| formula | symmetry | system | theory | remark | result |
|---|---|---|---|---|---|
| Ca3CuAg | P21/m | - | r²SCAN | - | volume 27.9 A^3/atom |
| Nb5C2 | C2/c | - | r²SCAN | - | E_f -0.42 eV/atom |
| NaHf3N4 | P63/mmc | - | r²SCAN | - | crystal density 10.34 g/cm3; decomposition energy (negative if stable) 33 meV per atom; E_coh per atom 6.65 eV/atom; electronic DOS g(E_F) 0.15 per eV per atom |
| Ca2Pd9As3 | C2/c | Be_i | r²SCAN | - | E_bind (single Be interstitial) 0.16 eV; lattice volume expansion due to a single beryllium interstitial 12.0 Å^3; change in total magnetic moment of the cell on adding one Be atom 0.00 μB |
| spinel MgIn2Se4 | - | - | HSE06 | - | calculated direct band gap 1.84 eV; calculated E_gap with SO coupling 1.73 eV |
| LiTa3O8 | P2 | - | r²SCAN | - | magnetic moment 0.00 μB/atom |
| Ra4SrHf5O15(11-20) surface | R-3m | - | r²SCAN | - | E_surf 1.53 J/m² |
| Co5O8 | F-43m | neutral O vacancy, O-rich | r²SCAN | - | formation energy E_f 2.49 eV |
| SiSeS | P21/c | - | r²SCAN | - | bulk modulus 11 GPa |
| Mo2Te3Se | P3m1 | - | G0W0 from r2SCAN | - | calculated difference between the direct and fundamental G0W0 band gaps without excitonic effects 0.09 eV |
| Ba3Rh4Zn4 | I-43m | - | r²SCAN | - | E_f -0.42 eV/atom |
| YAl2Si2(10-11) surface | P-3m1 | - | r²SCAN | on (10−11), next to Al | r2SCAN activation energy for dissociation of adsorbed H2 0.84 eV; r2SCAN H2(g) dissociative chemisorption barrier 0.666 eV; adsorption energy ΔE_ads of H2 dissociated into neighboring fragments, calculated with r2SCAN -0.93 eV; E_TS for H2 dissociation in r2SCAN 0.67 eV |
| TlTi8Nb8Sb7O48 | P1 | - | r²SCAN | - | modulus of elasticity in shear 52 GPa; Young's modulus E 134 GPa |
| Bi7Ta3O18 | P1 | - | DD-r2SCANH with spin-orbit coupling | - | calculated bandgap 3.89 eV |
| wurtz-stannite Li2CdGeS4 | - | - | r²SCAN | - | E_f -1.00 eV/atom |
| Li2CoSi4O10 | P212121 | - | r2SCAN+U | the magnetic order is undecided | magnetic moment 0.18 μB/atom |